DFT results

With DD-RSH-CAM, we obtain for tungsten at the silicon position in N₂OSi₂ in #36 a W–O nearest-neighbour bond length for charge +2 of 1.78 angstrom, an off-centre displacement of the W atom at charge +2 of 0.06 angstrom, a W–O nearest-neighbour bond length for charge +1 of 1.81 angstrom, an off-centre displacement of the W atom at charge +1 of 0.13 angstrom, a W–O nearest-neighbour bond length for charge 0 of 1.84 angstrom and an off-centre displacement of the W atom at charge 0 of 0.23 angstrom.

With RPBE on rescaled r²SCAN geometries, we obtain for the bound vacancy–carbon pair in Mo in #229 (C coordinated by 5 Mo) (remark: not checked against measurements) an Eb of interstitial C to the vacancy (no ZPE, Eb > 0 for attraction) of 1.49 eV and a trapping energy of interstitial carbon at the vacancy (positive if trapping is favourable, including r2SCAN zero-point energy) of 1.51 eV.

With r²SCAN+rVV10, we obtain for hydroxylated rutile SnO₂(110) with 4.7 terminal OH and 4.7 bridging OH per nm², with NH₃ adsorbed (molecular adsorbate, areal density 0.78 nm⁻²) (remark: at best metastable, as a reacted form is lower in r2SCAN+rVV10) a shortest donor-H-to-acceptor distance in O-H···N hydrogen bonds from the surface of 1.70 angstrom and a largest change in N-H bond length on adsorption of 0.005 angstrom.

Calculations on the intermediate in the aqueous cleavage of the Si-N bond of Si(OH)3-N(SiH3)2 (a cluster model of silicon nitride) by OH⁻ (3 further explicit waters, etchant at 1 mol/L, associative path; at this point: adduct) with B3LYP-D4/C-PCM yield a length of the Si–N bond to the leaving group of 1.773 angstrom.

With PBEsol, we obtain for (Ca, Ge)-codoped w-GaN with Ca on 25% and Ge on 25% of cation sites (fully relaxed, single Ga₂₄Ca₁₂Ge₁₂N₄₈ SQS, single domain) (remark: not checked against measurements) an elastic stiffness C11 of 223 GPa, an elastic stiffness C12 of 110 GPa, an elastic stiffness C13 of 98 GPa, an elastic stiffness C33 of 227 GPa and an elastic stiffness C44 of 64 GPa.

With r2SCAN, we obtain for an O atom (neighbours Zn at 2.07 Å (which has 4 O), In at 2.15 Å (5 O), In at 2.26 Å (5 O), In at 2.35 Å (6 O)) in amorphous multicomponent oxide with In, Ga and Zn cations in a mole ratio of 2:1:1 (pristine structure from quench run 5) (remark: not checked against measurements; a learned potential made the glass) a ΔEB(O 1s, initial state) with respect to the pristine-film O average of 0.21 eV.

Calculations on a surface Ni atom (bonded to 4 Si, and to Cl and Mo of the adsorbate; 0.3 Å above the adsorbate-free surface's top heavy atom) beside intact adsorbed MoOCl4 on bare NiSi(010), in the setting Pnma, whose b is the shortest axis (coverage 0.89 per nm²) with PBEsol ΔSCF on r²SCAN+rVV10 geometries (remark: its lab check passed, but had no case like this; the thin slab distorts; the surface is metastable, as it has a lower form; at best metastable, as a reacted form is lower) yield a Ni 2p3/2 CLS relative to the substrate component of -0.73 eV.

With r2SCAN, we obtain for aluminum on Si sites in the tetragonal MoSi₂(110) / Ti-terminated TiN(111) coincidence interface (most stable site, solute coverage 1 atom per 0.71 nm², 4:9 coincidence cell, 0.1° rotation, TiN strained 0.9% and 0.6%) (remark: an idealized interface, with no sites tried inside the TiN) a Voronoi cell volume of the Al solute of 14.5 Å³.

With r²SCAN+rVV10, we obtain for Ga-for-B substitution in a suspended h-BN monolayer (remark: depends on the cell's size; not checked against measurements) an E_form of the neutral defect relative to elemental solid Ga and α-B of 4.28 eV.

With r²SCAN+rVV10, we obtain for O3 adsorbed on hydroxylated hexagonal La2O3(0001), with 10.0 OH per nm² (coverage 0.83 per nm², intact) (remark: one of several forms of this termination; the surface is metastable, as it has a lower form) a surface deformation energy of 1.68 eV, a distortion energy of the adsorbate, E_dist,ads of 0.44 eV, an adsorbate-surface interaction energy relative to the deformed fragments of -3.59 eV, an Ec^nl contribution to E_ads of -0.23 eV, a zero-point energy change upon adsorption (ΔZPE) of 0.01 eV and a maximum adsorbate vibrational wavenumber (harmonic approximation) of 1074 1/cm.

With r2SCAN, we obtain for a Zn atom (bonded to 5 O at 1.91 to 2.45 Å) in a-InGaZnO₄ cooled at a rate of 3 × 10¹² K/s (pristine structure from quench run 1) (remark: such values missed their lab check; a learned potential made the glass; the sign means little, as η is near 1) a C_Q (e²qQ/h) of ⁶⁷Zn of 18.6 MHz and an EFG tensor asymmetry of 0.99.

With r2SCAN, we obtain for an O atom (bonded to 1 In and 3 Zn; 3.15 Å from the defect) at an O vacancy holding one H (charge +1; as H on metal; the missing O was bonded to 4 Zn; nearest metals Zn at 1.8 Å, Zn at 1.8 Å, Zn at 2.4 Å, Zn at 2.9 Å and Zn at 3.1 Å) in a-In-Zn-O (cation ratio In:Zn = 1:5) (remark: not checked against measurements; a learned potential made the glass; without the cell's charged background, about 0.2 eV higher per unit of positive charge; with the core hole its sign may differ) a ΔEB(O 1s, initial state) with respect to the pristine-film O average of -0.37 eV and an initial-state contribution to the O 1s binding energy shift, referenced to the same atom with no defect present of -0.26 eV.

Calculations on the gas-phase reaction W((CH3)3CN)2(N(CH3)2)2 → W((CH3)3CN)2(CH3NCH2) + HN(CH3)2 with ωB97M-V//PBE0-D3(BJ) (remark: this method missed its lab check on main-group barriers; the saddle lies below the separated products) yield a ΔH‡ at 298 K for one step of 186.1 kJ/mol.

With PBEsol + Boltzmann transport with a constant mean free path, we obtain for WP2 in Cmc21 (r2SCAN structure, axes a < c < b) (remark: the same calculation in r2SCAN missed its lab check; so anisotropic that a polycrystal's value can lie far from the mean) an apparent carrier density 1/(e·abs(⟨RH⟩)) at 295 K of 0.948 ×10²² cm⁻³ and a Hall mobility at 295 K normalized to a 1 nm mean free path of 1.66 cm2/V·s.

Calculations on gaseous LuBr (name: lutetium monobromide) with ωB97M-V//ωB97X-D3(BJ) (remark: not checked against measurements; includes a large, rough spin-orbit shift; more diffuse functions might bind the anion more) yield an electron affinity E(optimized neutral) − E(optimized anion) of 0.24 eV and an anion VDE of 0.24 eV.

With PBEsol (partly with r²SCAN force constants) + T-matrix and Boltzmann transport, we obtain for oxygen at the phosphorus position in zinc-blende BP in #216 (+1 charge state, excluding phonon scattering by free carriers) (remark: the same calculation in r2SCAN missed its lab check on dopants that give free carriers) a critical defect density nc for a 10% loss of lattice thermal conductivity (LTC) at 300 K of 4.5e+18 cm^-3 and a critical defect density nc for a 50% loss of lattice thermal conductivity (LTC) at 300 K of 6.2e+19 cm^-3.

Calculations on fcc Rh Σ27 (1 4̄ 1)/(1̄1 4̄ 5) asymmetric grain boundary (θ = 35.4°) with interstitial O (site no. 104 of 146 in order of increasing energy from a machine-learning potential, 1.09 solutes per nm²) with PBEsol (remark: not checked against measurements) yield a segregation energy vs. lowest-energy bulk site in Rh (E_seg < 0: bound) of -0.67 eV.

Calculations on the gas-phase reaction SiCl(CH3)3 → SiCl(CH3)2 + CH3 with a collision-limit estimate on ωB97M-V//PBE0-D3(BJ) with Lindemann falloff (remark: not checked against measurements) yield a decadic logarithm of the maximum rate coefficient in s⁻¹ at 300 °C in 100 Pa of N₂ of -17.2.

With r²SCAN on r²SCAN+rVV10 geometries, we obtain for intact adsorbed O3 on uncovered (111) face of copper (θ = 1.14 nm⁻²) (remark: at best metastable, as a reacted form is lower) a work function after adsorption of 5.35 eV.

Calculations on dissociative electron attachment to gas-phase IrCl(NH₂) yielding Ir(NH₂)⁻ + Cl with ωB97M-V//ωB97X-D3(BJ) (remark: not checked against measurements; a ground state's spin is unsure) yield a thermodynamic threshold energy at 0 K of 2.98 eV.

With r2SCAN, we obtain for an interstitial hydrogen atom paired with an interstitial fluorine atom in low quartz (O₂Si) (charge 0, C1 symmetry, atom: the defect's H, with 1 O as neighbours) a H...O separation to the closest acceptor toward which the O-H bond is directed of 2.07 angstrom, an O···O separation in the O–H···O contact with the nearest acceptor that the bond faces of 3.02 angstrom and an O-H···O angle to the nearest acceptor that the O-H bond points toward of 166 °.

With PBEsol ΔSCF on r²SCAN+rVV10 geometries, we obtain for an I atom (bonded to Si of the surface) of reacted SiH2I2 (split into H2ISi (on Si) and I (on Si)) on clean Si(100)-p(2×2) surface with asymmetric dimers (θ = 0.85 nm⁻²) (remark: its lab check passed, but had no case like this; other products may be lower) an I 3d5/2 BE (vs. E_vac of the adsorbate-free surface, one-point calibration to experiment) of 624.65 eV.

Calculations on benzene adsorbed on bare α-MoO3(010) (coverage 0.77 per nm², intact) with rev-vdW-DF2//r²SCAN+rVV10 yield an E_ads (negative for stable adsorption) of -0.27 eV.

With a collision-limit estimate on r²SCAN-D4//PBE0-D3(BJ), we obtain for the gas-phase reaction In(mmp)3 → In(mmp)2 + mmp (mmp: 1-methoxy-2-methyl-2-propoxo) (remark: not checked against measurements) a log10 of the upper limit to the high-pressure-limit rate constant (s⁻¹) at 200 °C of -14.5, a log10 of the upper limit to the high-pressure-limit rate constant (s⁻¹) at 300 °C of -8.1 and a log10 of the upper limit to the high-pressure-limit rate constant (s⁻¹) at 400 °C of -3.7.

With ωB97M-V//ωB97X-D3(BJ), we obtain for gaseous CHFBrI (name: bromofluoroiodomethane) (remark: not checked against measurements; spin-contaminated) a VDE of the anion (dissociated into weakly bound fragments) of 3.37 eV.

With ωB97X-D3(BJ), we obtain for gaseous IrOF⁺ (doublet, cation of: fluorooxoiridium) a ZPE of 0.129 eV.

With r²SCAN + T-matrix and Boltzmann transport, we obtain for indium at the carbon position in 4H-CSi (4H polytype, hexagonal carbon site, q = +2, 3 unpaired spins, without phonon-carrier scattering, defect density 1e20 cm⁻³, orientation-averaged) (remark: this method missed its lab check on dopants that give free carriers; leaves out scattering by the defect's spin or reorientation) a κL (300 K, defect mass perturbation only) of 160 W m⁻¹ K⁻¹.

With ωB97M-V/C-PCM//B3LYP-D4 with no outer waters and a literature proton hydration energy, we obtain for the aqueous equilibrium [Pd(C6H5N3)(H2O)3]²⁺ ⇌ [Pd(C6H4N3)(H2O)3]⁺ + H⁺ (ligand, in any protonation state: benzotriazole) (remark: the same calculation in ωB97M-V/SMD missed its lab check) an acidity constant pK_a at 25 °C of -4.7.

With r²SCAN+rVV10, we obtain for an unsupported c-ZrO₂(111) film (P4̄3m, 5 cation layers) (bare surfaces, constrained to its original symmetry) (remark: not checked against measurements; keeps its phase only while its symmetry is held) a vertical distance from cation layer 1 to cation layer 2, counted from the face where the vacuum level is higher of 2.898 angstrom, a vertical distance from cation layer 2 to cation layer 3, counted from the face where the vacuum level is higher of 2.948 angstrom, a vertical distance from cation layer 3 to cation layer 4, counted from the face where the vacuum level is higher of 2.947 angstrom and a vertical distance from cation layer 4 to cation layer 5, counted from the face where the vacuum level is higher of 2.898 angstrom.

With rev-vdW-DF2, we obtain for Al(CH₃)Cl₂ adspecies on the Al termination of Al₃Ta(110) a nearest surface Ta distance from adsorbate Al of 2.80 angstrom, a d_min(Al_ads-Al_surf) of 3.01 angstrom, a nearest surface Al distance from adsorbate Cl of 2.36 angstrom, an adsorbate Al–C bond length of 1.97 angstrom, an adsorbate C–H bond length of 1.10 angstrom and an adsorbate Al–Cl bond length of 2.39 angstrom.

With binary-encounter-Bethe (BEB) theory on Hartree-Fock orbitals with an ωB97M-V threshold, we obtain for gaseous IrHF (name: fluorohydridoiridium) (remark: not checked against measurements; Hartree-Fock's electronic state may differ from DFT's; a ground state's spin is unsure) a maximum total electron ionization cross section σ_max of 7.52 Å² and an electron impact energy at maximum σ_ion of 84 eV.

Calculations on an O atom (bonded to 2 In and 1 Ga; to 2 In and 2 Ga without the defect; 2.71 Å from the defect) at an O vacancy (charge +2; the missing O was bonded to 1 In and 2 Ga; nearest metals Ga at 2.0 Å, In at 2.4 Å, Ga at 2.5 Å, Ga at 3.4 Å and Ga at 3.7 Å) in a-In-Ga-O (cation ratio In:Ga = 1:5) with HSE06 on r²SCAN geometries (remark: such values missed their lab check; a learned potential made the glass; the structure isn't a minimum in HSE06; includes a lasting rearrangement of the glass) yield a C_Q (e²qQ/h) of ¹⁷O of 3.29 MHz.